{"compound": "alpha-quartz SiO2", "space_group": "P3221", "system": "(Sn_Si–V_O) defect complex, energetically preferred configuration in each charge state", "method": "DD-r2SCAN", "remark": "the supercell may bias an open shell's anisotropy; not checked against measurements", "lowest principal value of the elastic dipole (positive if it expands the crystal) (charge -1, Fermi level at the valence band top) [eV]": -2.6, "middle principal value of the elastic dipole (positive if it expands the crystal) (charge -1, Fermi level at the valence band top) [eV]": 3.4, "highest principal value of the elastic dipole (positive if it expands the crystal) (charge -1, Fermi level at the valence band top) [eV]": 7.0}
{"compound": "4H-SiC", "system": "(Al_Si–V_C) defect complex, energetically preferred configuration in each charge state", "method": "DFT-r2SCAN", "remark": "not checked against measurements", "lowest principal value of the elastic dipole (positive if it expands the crystal) (charge +1, Fermi level at the valence band top) [eV]": -1.0, "middle principal value of the elastic dipole (positive if it expands the crystal) (charge +1, Fermi level at the valence band top) [eV]": 5.2, "highest principal value of the elastic dipole (positive if it expands the crystal) (charge +1, Fermi level at the valence band top) [eV]": 5.2}